DFT results

When GaCd2AgSe2S2 in No. 42 is calculated with DFT (r2SCAN), the ΔEf is -0.69 eV/atom.
We ran DFT (LDA) on CuBa2O2Br in No. 166 (remark: doubtful: it includes the strain energy of another functional's geometry) and found that its ΔEf is -2.24 eV/atom.
We ran PET-OMAD-S (machine-learned potential) on MgCd5S4Se2 in No. 25 and found that its ΔEf is -0.73 eV/atom.
When ZnSr2O2Br2 in No. 12 (+0.5% biaxial strain in the (100) plane) is calculated with DFT (r2SCAN), the lowest ω_opt(Γ) (< 0 if imaginary) is 60.09 cm-1, the direction-averaged optical dielectric constant is 3.487 and the polarization-averaged long-wavelength refractive index is 1.867.
We ran r2SCAN+D3(BJ)-ATM on Ba2ScAgO4 in P4/mmm and found that its low-frequency dielectric constant is 17.9.
When half-Heusler PdZrGe is calculated with AM05, the c44 is 75.38 GPa, the νH is 0.318, the polycrystalline P-wave velocity is 5.296 km s⁻¹, the transverse elastic wave velocity in the polycrystal is 2.736 km s⁻¹ and the Debye temperature from elastic constants is 343.0 K.
When Ba3Ca intermetallic in No. 123 is calculated with hybrid DFT (HSE06) (remark: doubtful: the average over energy may be far from the value at the Fermi level itself, and can even change the other way), the electronic DOS in a window of about ±0.2 eV centered on the Fermi energy is 1.109 states/eV per atom.
When Nb5Cr in Cmmm (-2.4% biaxial strain in the (010) plane) is calculated with hybrid DFT (HSE06), the electronic DOS in a window of about ±0.2 eV centered on the Fermi energy is 0.949 states/eV per atom, the E_strained − E_unstrained is 7.949 meV per atom and the avg. in-plane stress (+ = tension) is -2.276 GPa.
We ran r2SCAN+D3(BJ)-ATM on Ti4Pt4In2BiSb in I-4 (+1.5% uniaxial strain along [110]) and found that its theoretical band gap is 0.86 eV.
When SnMgGe2O6 in No. 146 is calculated with vdW-DF3-opt2, the mean atomic volume is 13.2 Å^3/atom.
We ran hybrid DFT (HSE06) on In5Al3N8 (indium aluminum nitride) in No. 8 and found that its ΔEf is -0.44 eV/atom.
When RbCsH2Cl4 in No. 97 is calculated with PBEsol+D3(BJ), the c13 is 16.08 GPa, the c33 is 27.11 GPa, the c44 is 7.14 GPa, the νH is 0.340, the polycrystalline P-wave velocity is 3.217 km s⁻¹ and the transverse elastic wave velocity in the polycrystal is 1.583 km s⁻¹.